First-principles data

Crystal & Space group & Functional & Calculated energy difference ΔEg between the smallest direct and fundamental band gaps using the optimally tuned (OT) hybrid [eV] & Tuned fraction of short-range exact exchange [%] & Second central moment of the Wannier function used in the tuning procedure [Å²] \\
\hline
Be(BF4)F & P31c & an optimally tuned hybrid (PBE-based) & 0.00 & 52.7 & 0.94 \\